DFT results

## Mo2Mn3Ge [P63/mmc]
DFT (r2SCAN) results
largest atomic moment: 2.61 μB
magnetisation: 0.00 T
size of the spin polarisation at Fermi level: 0.00 %
lead of parallel spins over the best other order: -79 meV per magnetic atom

## Mn2PtTe [I4/mmm]
r2SCAN+rVV10 results
largest atomic moment: 3.97 μB
magnetisation: 0.00 T
size of the spin polarisation at Fermi level: 0.00 %
lead of parallel spins over the best other order: -113 meV per magnetic atom